Within PBEsol on r²SCAN geometries, Pd_Cu substitutional defect in amorphous Cu₅₀Zr₅₀ (average over sites) (remark: the same calculation in r2SCAN missed its lab check; a learned potential made the glass; some hops end in hardly any well; sites were chosen for an easy hop of the host's atom) is found to have a difference in vacancy-mediated diffusion activation energy from Cu self-diffusion, taken as barrier difference less vacancy binding energy of -0.19 eV.

Within DFT-r2SCAN, Li on Cu's site in amorphous Cu50Ta50 (mean over sites) (remark: this method missed its lab check; a learned potential made the glass; only 1 site gave a value; sites were chosen for an easy hop of the host's atom) is found to have a difference in vacancy-mediated diffusion activation energy from Cu self-diffusion, taken as barrier difference less vacancy binding energy of -0.40 eV.